| Formula | Symmetry | Functional | Density of states N(E) averaged over approximately E_F ± 0.4 eV [states/eV per atom] |
|---|---|---|---|
| Zr2V3W | R-3m | r²SCAN+SOC | 1.347 |